DFT results

ZnCdMgSe3 (P63mc, #186) by DFT-PBEsol → hole eff. mass (directional harmonic avg.) 0.314 m₀, Voigt–Reuss–Hill shear modulus 17.36 GPa, Young's modulus E in the Hill approximation 46.96 GPa, elastic modulus C11 76.71 GPa, elastic modulus C12 43.08 GPa
Zn2SrF6 (P-31m, #162) by BEEF-vdW (remark: doubtful) → hole eff. mass (directional harmonic avg.) 4.980 m₀
AgCu3Li4Sr4O8 (Pm, #6) by DFT-r2SCAN → hole eff. mass (directional harmonic avg.) 1.071 m₀, energy of mixing ΔE_mix (reference states: SrLiCuO2 and SrLiAgO2, both in space group P-4m2) -9.280 meV per atom
Pt2MoSeS4Te (P1, #1) by MS-B86bl (remark: doubtful) → hole eff. mass (directional harmonic avg.) 0.893 m₀
Rb2TeBr4I2 (I4/m) by DFT-r2SCAN → hole eff. mass (directional harmonic avg.) 1.175 m₀, Voigt–Reuss–Hill shear modulus 4.75 GPa, Young's modulus E in the Hill approximation 12.43 GPa, elastic modulus C11 17.91 GPa, elastic modulus C12 4.44 GPa, elastic modulus C13 8.47 GPa
HfAg2Cl6 (P-31m, #162) by r2SCAN+rVV10 (remark: doubtful) → hole eff. mass (directional harmonic avg.) 1.879 m₀
Rb2MgCl2Br2 (I4/mmm) by TASK → hole eff. mass (directional harmonic avg.) 2.396 m₀
MgInSiN3 (Cc) by DFT (LDA) → hole eff. mass (directional harmonic avg.) 1.097 m₀
HfCu2Se2Te (C2/m, #12) by DFT-r2SCAN → hole eff. mass (directional harmonic avg.) 0.276 m₀
Hf4Pt4AlInSb2 (I-4) by DFT-r2SCAN → hole eff. mass (directional harmonic avg.) 0.451 m₀, Voigt–Reuss–Hill shear modulus 70.18 GPa, Young's modulus E in the Hill approximation 182.4 GPa, energy of mixing ΔE_mix (reference states: Hf2Pt2InSb and Hf2Pt2AlSb, both in space group I-42d) -1.112 meV per atom, Voigt-Reuss-Hill Poisson ratio ν_VRH 0.299, longitudinal wave velocity of the polycrystalline aggregate 4.431 km s⁻¹
HfCuNS (R-3m, #166) by DFT-PBEsol → hole eff. mass (directional harmonic avg.) 0.808 m₀, Voigt–Reuss–Hill shear modulus 61.33 GPa, Young's modulus E in the Hill approximation 162.8 GPa, elastic modulus C11 243.8 GPa, elastic modulus C12 148.5 GPa
AgScBaS2Se (Cmcm, #63) by DFT-PBEsol → hole eff. mass (directional harmonic avg.) 0.493 m₀, Voigt–Reuss–Hill shear modulus 17.11 GPa, Young's modulus E in the Hill approximation 46.53 GPa, Voigt-Reuss-Hill Poisson ratio ν_VRH 0.360, longitudinal wave velocity of the polycrystalline aggregate 3.871 km s⁻¹
Sc2O2ClBr (Pmm2), sheet, 2 layers by rVV10 → hole eff. mass (directional harmonic avg.) 1.160 m₀
Na3Ca3Sb2Bi (P-62m, #189) by DFT-HSE06 → hole eff. mass (directional harmonic avg.) 0.283 m₀
LaFAt2 (R3m, #160) by DFT (LDA) → hole eff. mass (directional harmonic avg.) 0.516 m₀
CdPbSe2 (P63mc, #186) by DFT-r2SCAN → hole eff. mass (directional harmonic avg.) 1.266 m₀
ZrRb2Cl2I4 (C2/m, #12) by DFT-PBEsol (remark: doubtful) → hole eff. mass (directional harmonic avg.) 1.187 m₀
AlPSiS (P3m1) by r2SCAN+D3(BJ) → hole eff. mass (directional harmonic avg.) 0.554 m₀
Cd4Ba4P4Br3Cl (R3m, #160) by r2SCAN+D3(BJ) (remark: doubtful) → hole eff. mass (directional harmonic avg.) 0.403 m₀
BiScSr2O6 (R-3, #148) by vdW-DF (remark: doubtful) → hole eff. mass (directional harmonic avg.) 3.709 m₀
BiSr2RbO5 (Immm, #71) by DFT-PBEsol (remark: doubtful) → hole eff. mass (directional harmonic avg.) 2.480 m₀
Cs2SiH6 (Fm-3m, #225) by N12 → hole eff. mass (directional harmonic avg.) 1.962 m₀
BeMgSe2 (Cm, #8) by OFR2 → hole eff. mass (directional harmonic avg.) 0.508 m₀
Ga3InTe2Se2 (Cm, #8), freestanding sheet, 2-layer-thick film by rev-vdW-DF2 → hole eff. mass (directional harmonic avg.) 0.223 m₀